Calculated properties

Crystal; Space group; System; Theory; Remark; Surface energy γ [J/m²]
cubic CsScO2; Fd-3m; (111) surface; DFT (r2SCAN); perhaps lowered by a distortion; 0.72